the reaction Si3H8* → SiH3SiHSiH3* + H* on Si-terminated C54-TiSi2(111) precovered with 4.4 CH3CH(CH3)O per nm², 1.36 nm² cell by optB88-vdW//rev-vdW-DF2 (remark: the same calculation in rev-vdW-DF2 missed its lab check on clean surfaces' barriers; the layer has a lower arrangement that the search missed; the surface itself rearranges; counts from the reactant's rearranged layer; the top may be too high, as its layer is in a higher form than the reactant's; the search may have missed a lower arrangement of the layer) => transition-state energy referenced to the vapor-phase reactant 1.72 eV
monoclinic HfO2(001) on amorphous SiO2, O atom (bonded to 4 Hf at 2.11 to 2.36 Å; 2.3 Å from the defect's centre; 5.2 Å into the monoclinic HfO2 from the interface) at an O vacancy (charge +1; spin moment 1 μB; 5.9 Å into the monoclinic HfO2 from the interface) in a stack by PBEsol ΔSCF on HSE06 geometries (remark: atoms' shifts narrowly missed their lab check; one small model of the interface; the mean of any spin-split line) => defect-induced shift in the O 1s binding energy of the same atom 0.43 eV
formation of trigonal-bipyramidal [GaBr2(H2O)3]⁺(aq) from octahedral [GaBr2(H2O)4]⁺(aq) (both singlets), balanced by liquid water by PBE0-D3(BJ)/SMD//B3LYP-D4 with no outer waters (remark: not checked against measurements) => change in standard Gibbs free energy at 25 °C 2.1 kJ mol⁻¹
Co atom dissolved interstitially in amorphous Sc2O3, charge +2, mean over cells' lowest sites by r2SCAN (remark: a learned potential made the glass) => QB(Co) 1.25 e, total magnetization 3 Bohr magnetons
decomposition of *HCOOH to *HCO and *OH on CO-modified Mo(110) (CO coverage 7.1 nm⁻²), 1.12 nm² cell by harmonic transition-state theory on RPBE//rev-vdW-DF2 => decadic logarithm of the forward rate coefficient in s⁻¹ at 200 °C 11.5, decadic logarithm of the forward rate coefficient in s⁻¹ at 300 °C 11.9, decadic logarithm of the forward rate coefficient in s⁻¹ at 400 °C 12.1
amorphous InGaZnO_x (In/Ga/Zn molar ratio 10/1/1), O atom (bonded to 4 In; 3.38 Å from the defect) at an O vacancy with one H 2.5 Å away (charge -1; as H on metal; the missing O was bonded to 3 In and 1 Ga; the metals nearest to the vacant site are Ga at 1.6 Å, In at 2.1 Å, In at 2.2 Å, In at 2.4 Å and In at 3.6 Å) by HSE06 on r²SCAN geometries (remark: such values missed their lab check; a learned potential made the glass; the structure isn't a minimum in HSE06; metals trap two of the electrons, and in HSE06 such forms are almost never as stable as charge +1; the sign means little, as η is near 1) => electric quadrupole coupling constant C_Q of the O-17 nucleus -2.62 MHz
platinum [Fm-3m], Fe_Pt at the 60° 1/2⟨110⟩ dislocation, Burgers vector 1/2⟨110⟩, line along ⟨110⟩, glide plane (111), one defect per 8.3 Å of line by PBEsol => nearest-neighbor distance of Fe in the bulk 2.72 Å, Löwdin charge of Fe in the bulk 0.62 e, Hirshfeld magnetic moment of Fe in the bulk 3.19 Bohr magnetons
a-SiBCN (8 at.% H, Si28B24N54C8H10 supercell), reaction B-N + CH3OH → B-OCH3 + H-N of one molecule with one B-N bond, at one 1.44 Å bond picked as typical, with the attacked B bonded to 2 N and 1 C, and the leaving N to 2 B and 1 Si at angles of 117° and 121° to the bond by r²SCAN+rVV10 (remark: barely checked against measurements; the glass is a bond-switching model; this glass's gap and easiest reactions may be those of defects; probably about 0.2 eV too low, to judge by coupled cluster on molecules; the attacked bond doesn't fully break; counted from a lower form of the glass) => TS energy (relative to the isolated molecule and bare glass) 1.16 eV
bare β-Ga2O3(010), Ga atom (in C4H10Ga; bonded to 2 C, and to 2 O of the surface) of reacted GaEt3 (split into C4H10Ga (on O) and C2H5 (on Ga)), coverage 0.73 per nm² by PBEsol ΔSCF on r²SCAN+rVV10 geometries (remark: its lab check passed, but had no case like this; the surface is metastable, as it has a lower form; other products may be lower) => Ga 2p3/2 chemical shift referenced to the substrate's own Ga 2p3/2 line -0.16 eV
gas-phase dissociation BMe2(dmae) → BMe2 + dmae, dmae: 2-dimethylaminoethoxo by CCSD(T)//ωB97X-D3(BJ) (remark: not checked against measurements) => bond cleavage energy at 0 K 6.10 eV
the aqueous cleavage of the Si-C bond of Si(OH)3-CH3 (a cluster model of a low-k organosilicate) by F⁻, 1 further explicit water, etchant at 1 mol/L, associative path by DLPNO-CCSD(T)/CBS//B3LYP-D4 plus ωB97M-V/SMD solvation (remark: this method missed its lab check; B3LYP-D4 and ωB97M-V disagree, so the saddle may be misplaced; with so few waters the barrier may be far off) => Gibbs free energy of activation ΔG‡ at 25 °C for the greatest climb from the reactants or any previously reached minimum 133.5 kJ mol⁻¹, log10 of the per-bond transition state theory rate in s⁻¹ at 25 °C in 1 M etchant -10.6
SiCl3F/HfSi(210) (Si termination, lattice parameters b < c < a) by r²SCAN+rVV10//rev-vdW-DF2 (remark: the same calculation in rev-vdW-DF2 missed its lab check) => binding energy to the surface (negative if bound) -0.65 eV, formation energy (gas-phase reference states: HF, SiH4, HCl, H2) -4.51 eV
isolated Al adatom on clean anatase TiO2(101) by HSE06+D3(BJ)//r²SCAN+rVV10 (remark: the same calculation in r2SCAN+rVV10 missed its lab check on metal adatoms; the adatom is metastable, as it's lower once it enters or rearranges the surface; it lies within the top layers, so is no ordinary adatom; the program warned about an electronic state) => adatom adsorption energy E_ads (gas-phase atom as zero, negative if bound) -3.748 eV
indium arsenide [F-43m], in compression along [111], other stresses relaxed by PBEsol => compressive Cauchy stress at a compressive strain of 12% 9.13 GPa, compressive Cauchy stress at a compressive strain of 14% 10.1 GPa, compressive Cauchy stress at a compressive strain of 16% 11.1 GPa, compressive Cauchy stress at a compressive strain of 18% 11.6 GPa
out-diffusion of sulfur at the stepped (211) surface of rhodium, 1.4 S atoms/nm², from its most stable site up to 2.15 Å deep to that on the surface by BEEF-vdW on rescaled rev-vdW-DF2 geometries (remark: not checked against measurements; a host atom moved far off its site; the saddle leads to a state with a displaced host atom) => Ea (overall, without ZPE) 0.26 eV
monolayer of MoS2, then modified (S replaced by 2 O: 5.7 per nm²), recoil ejection of Mo from the surface, kick along the outward normal to the Mo atom, which has 3 Mo-S and 3 Mo-O bonds to the surface and lies 3.67 Å below the highest atom, 1.40 nm² cell at 0 K by r2SCAN => mean length of its Mo-S bonds to the surface before the kick 2.40 Å, mean length of its Mo-O bonds to the surface before the kick 2.12 Å, net atomic charge from Bader analysis of the Mo atom about to be kicked 1.47 e, pre-recoil average Bader net charge of the oxygen atoms bonded to it -0.91 e, pre-recoil average Bader net charge of the sulfur atoms bonded to it -0.53 e
wurtzite beryllium oxide [P63mc], Li-for-Be substitution, net spin 1 μB at charge 0 and 0 μB at charge -1 by HSE06 (remark: such energies were too low in their lab check) => vertical transition energy for radiative electron capture, initial charge state 0 7.21 eV, optical ionization energy (vertical) for hole detrapping from charge 0 2.35 eV
amorphous InGaZnO_x (In/Ga/Zn molar ratio 1/2/1), Ga atom (neighbours O at 1.87, 1.88 and 1.89 Å; H at 1.55 Å; nearest metal Zn at 2.80 Å; 1.55 Å from the defect) at an O vacancy holding one H (charge +1; as H on metal; the missing O was bonded to 1 In and 2 Ga; nearest metals Ga at 1.6 Å, Ga at 2.8 Å, In at 2.8 Å, In at 2.9 Å and Zn at 3.2 Å) by r²SCAN ΔSCF (remark: not checked against measurements; a learned potential made the glass; without the cell's charged background, about 0.2 eV higher per unit of positive charge) => Ga 2p core-level shift (CLS) from the mean Ga binding energy in the pristine film -0.06 eV
h-boron nitride [P63/mmc], Al-for-B substitution adjacent to a N vacancy defect, at the measured lattice, charge 0, spin 1/2, about C2 symmetry by r²SCAN on HSE06 geometries => total spin-up minus spin-down population of the Al atoms 0.12 electrons, total spin-up minus spin-down population of the B atoms 0.76 electrons, total spin-up minus spin-down population of the N atoms 0.13 electrons
Zn4SeS3 [P-43m], B in an interstitial position, an ordered alloy by HSE06 (remark: a lower state may be missing; the host's gap may be too narrow; this method missed its lab check) => (3+/+) defect level above the top of the valence band 1.20 eV, (3+/+) defect level below the bottom of the conduction band 1.84 eV, (+/0) defect level above the top of the valence band 1.91 eV, (+/0) defect level below the bottom of the conduction band 1.12 eV, (0/-) defect level above the top of the valence band 2.60 eV, (0/-) defect level below the bottom of the conduction band 0.43 eV
SiH2I adsorbed on Si-terminated MnP-type RhSi(011) (axes b < a < c) precovered with 8.2 I per nm², 1.58 nm² cell by rev-vdW-DF2 (remark: the layer rearranges into a higher form than its reference, and a lower one may exist; an adsorbed state may be short-lived) => nearest-neighbour Si_ads–Rh_surf distance 2.38 Å, nearest-neighbour H_ads–Rh_surf distance 1.79 Å, largest Si-H bond length inside the adsorbate 1.62 Å, Si–I bond distance in the adsorbate 2.60 Å
bare ruthenium (0001) substrate, gain peak (mostly the symmetric C-H stretch of CH2 bonded to C and Ru) in the infrared difference spectrum (after less before, reacting groups only, field normal to the surface, 20 cm-1 line width) of the step Pt(MeCp)Me3 → C9H15Pt* + H* (Pt(MeCp)Me3 dissociates at a C-H bond of the ring's methyl), 1.0 nm² cell by r²SCAN+rVV10 (remark: such values missed their lab check in r2SCAN+rVV10; the product may have lower forms) => harmonic vibrational frequency 3042 cm^-1
amorphous InGaZnO_x (In/Ga/Zn molar ratio 5/1/6), H atom (of a hydroxyl; nearest O at 0.996 and 1.68 Å; its O has In at 2.24 Å (which has 6 O), In at 2.28 Å (6 O), In at 2.34 Å (6 O)) at interstitial H (charge +1; as a hydroxyl; nearest metals Zn at 2.4 Å, In at 2.5 Å, In at 2.6 Å, In at 2.7 Å and In at 3.0 Å) by HSE06 on r²SCAN geometries (remark: such values missed their lab check, which had only other elements; a learned potential made the glass; the structure isn't a minimum in HSE06) => ²H QCC (C_Q) 0.202 MHz, ηQ 0.01
hydroxylated monoclinic ZrO2(-111), with 4.5 bridging OH per nm², C atom (bonded to H, N and 2 C; C-N 1.47 Å, C-C 1.54 Å) of intact adsorbed SiH3(NiPr2), coverage 0.75 per nm² by HSE06 ΔSCF on r²SCAN+rVV10 geometries (remark: its lab check passed, but had no case like this; a bond of the surface opens) => binding energy Eb of the carbon 1s level with respect to the vacuum level of the surface without adsorbates (calibrated to one measured line) 290.09 eV
amorphous InGaZnO_x (In/Ga/Zn molar ratio 2/1/1), mean spectrum of 8 random O atoms, defect-free, quenched sample 7, 1 eV broadening, energy scale calibrated to ZnO's measured peak by r²SCAN with a full core hole (remark: not checked against measurements; a learned potential made the glass) => maximum cross-section σ_max of the 1st of 2 O K-edge absorption peaks 0.92 Mb, O K-edge absorption cross section at the 2nd of 2 peaks 0.81 Mb
O diffusion along the Σ5 (210)[001] symmetric tilt grain boundary in fcc Au by r2SCAN (remark: this method missed its lab check) => energy of substitutional O relative to the lowest-energy O configuration there 0.12 eV, energy difference between interstitial O and the most stable state of O there 0.00 eV
fluorinated bixbyite In2O3(111) with 3.4 F/nm², reaction In(N2H4)2* + 3 F* → In vacancy + InF3(N2H4)2(g) at a top In atom (originally bonded to 3 O and 3 F), 1.78 nm² cell by r²SCAN+rVV10 (remark: not checked against measurements; a state may be metastable) => E_des of the etch product 4.44 eV
O_i defect in amorphous In-Zn oxide, cation ratio In:Zn = 1:3, mean over sites by DD-PBE0 (remark: a learned potential made the glass; not checked against measurements; it may sooner change its charge at some sites; a lower hop is often missed) => lowest single-hop barrier (charge -2, the spare oxide ion moves on) 0.69 eV
Mg dissolved interstitially in a-SiCN:H with 21% H, charge 0, mean over cells' lowest sites by r2SCAN (remark: this method missed its lab check; the glass is a bond-switching model; the guest binds to a flaw of the glass in some cells) => nearest-neighbor distance of Mg 1.96 Å
interstitial O near the interfaces of the HfO2/SiO2 stack on Si(110), 1.6 Å into the amorphous HfO2 from interface 3, the second interface of SiO2 with HfO2, bonded to 2 Hf + 1 O at charge 0, bonded to 3 Hf at charge -2, Fermi level at the VBM of Si, against O2 molecules by HISS (remark: one site in one model; its depth differs with its charge; not checked against measurements) => E^f (q = -1) 1.36 eV
dried amorphous SiO2, with strained, exposed Si and 1.4 free OH per nm², reaction O-H* + AlMe3 → O-AlMe2* + CH4 (first ligand exchange), 1.45 nm² cell by HSE06-D3(BJ)//r²SCAN+rVV10 (remark: r2SCAN+rVV10 missed its lab check on barriers; one patch of a glass that a learned potential made) => activation energy with respect to the adsorbed reactant 0.40 eV, ETS − E(separated reactants) -0.67 eV, reverse barrier from the adsorbed products 1.74 eV
GaN (P63mc) with Pb on 1.39% of the Ga sites (6.1×10²⁰ cm⁻³), periodic array of neutral dopants, at the undoped r2SCAN lattice, no spin-orbit coupling by LAK on r²SCAN geometries (remark: not checked against measurements) => mean energy of the minority-spin Pb s level in the conduction band (above the valence band edge) 2.94 eV, bottom of the minority-spin Pb s level in the conduction band (above the valence band edge) 2.88 eV, top of the minority-spin Pb s level in the conduction band (above the valence band edge) 3.00 eV, filling of the minority-spin Pb s level in the conduction band 0.0 %, share on Pb of the minority-spin Pb s level in the conduction band 30 %